First-principles data

| Formula | Space group | Case | Theory | Remark | Formation energy [eV/atom] |
|---|---|---|---|---|---|
| orthorhombic MnSnSb₂O₈ | Cmmm, #65 | - | GGA-PBEsol | not the ground state | -1.5 |
| trigonal TaFeTe₂ | P3m1, #156 | - | r2SCAN+D3(BJ) | - | -0.2 |
| hexagonal AgIn | P6/mmm, #191 | - | HSE | doubtful: it includes the strain energy of another functional's geometry | 0.0 |
| orthorhombic Ni₅Cu₂Au₂ | Immm, #71 | - | MACE-MPA-0 (machine-learned potential) | - | 0.1 |
| Ag3PdZn2Si4 | C2 | - | GGA-PBEsol | - | 0.1 |
| trigonal KNaCd₂Sb₂ | P3̄m1, #164 | - | OFR2 | doubtful: it includes the strain energy of another functional's geometry | -0.4 |
| orthorhombic Pd₃S | Cmcm, #63 | - | HSE | doubtful: it includes the strain energy of another functional's geometry | -0.4 |
| Hf2Ga5 | P4/mbm | - | OFR2 | doubtful: it includes the strain energy of another functional's geometry | -0.3 |
| tetragonal SrCuIn₃ | I4mm, #107 | - | optPBE-vdW | doubtful: it includes the strain energy of another functional's geometry | -0.3 |
| monoclinic MgZn₂HgSTe₃ | Pm, #6 | - | PBEsol+D3(BJ) | doubtful: it includes the strain energy of another functional's geometry | -0.4 |
| tetragonal Cd₄SnS₅ | I4/mmm, #139 | - | GGA-PBEsol | - | -0.5 |
| orthorhombic Li₂SiTeSe₂ | Cmc2₁, #36 | - | WC | doubtful: it includes the strain energy of another functional's geometry | -0.7 |
| rhombohedral HfV₃C₄ | R3̄m, #166 | - | GGA-PBEsol | - | -0.6 |
| hexagonal CrRh₅ | P6̄2m, #189 | - | HSE | doubtful: it includes the strain energy of another functional's geometry | 0.2 |
| orthorhombic Y₂PdCuAl₄ | Amm2, #38 | - | AM05 | doubtful: it includes the strain energy of another functional's geometry | -0.6 |
| monoclinic ZrSn₂S₂Se₄ | Cm, #8 | two-dimensional (2D) nanosheet, 1 layer thick | rVV10 | - | -0.6 |